Simulation summary

NaSn3 (space group Pm-3m) / PBEsol / bulk modulus: 44 GPa
MgCd2Zn3O6 (space group R3) / SevenNet-l3i5 (machine-learned potential) / bulk modulus: 110 GPa
CdMgW2O8 (space group P2) / SevenNet-0 (machine-learned potential) / bulk modulus: 122 GPa
TaHfSi (space group P3_212) / PET-OMat-S (machine-learned potential) / bulk modulus: 154 GPa
half-Heusler TaFeSb / r²SCAN / bulk modulus: 190 GPa
Bi5Sb3 (space group R3m) / LDA / bulk modulus: 45 GPa
Mg2SnGeO6 (space group R3) / PBE / bulk modulus: 155 GPa
sulphur (space group Pm-3m) / PET-OMAD-S (machine-learned potential) / bulk modulus: 86 GPa [observed: S (orthorhombic, Fddd): bulk modulus = 7.7 GPa]
LiAgTaNbO6 (space group R3) / SevenNet-0 (machine-learned potential) / bulk modulus: 102 GPa
TaNbCN (space group Pmm2) / r²SCAN / bulk modulus: 313 GPa
rock-salt vanadium monocarbide (space group Fm-3m) / SCAN / bulk modulus: 337 GPa
B20 RhSi (space group P213) / LDA / bulk modulus: 259 GPa
Sc2GaN3 (space group P4/mmm), same cell size and shape as Sc2AlN3 / PBEsol / bulk modulus: 240 GPa
Fe3NiB4 (space group Cm) / MACE-MPA-0 (machine-learned potential) / bulk modulus: 233 GPa
Li7Ge2 (space group Cmmm) / PET-OMAD-S (machine-learned potential) / bulk modulus: 31 GPa
thorium oxytelluride (space group P4/nmm) / SevenNet-l3i5 (machine-learned potential) / bulk modulus: 72 GPa